## HfTiZr2Ta4Ge4 (P4mm), +2% uniaxial strain along [100]
PET-MAD-S 1.6 (machine-learned potential) results
total energy per atom referenced to zero strain: -0.485 meV/atom
uniaxial normal stress (compression negative): -0.162 GPa

## SbGaO₂Se (P4mm), -0.75% biaxial strain in the (001) plane
MS2 results
total energy per atom referenced to zero strain: 1.429 meV/atom
average in-plane stress (tensile positive): -1.813 GPa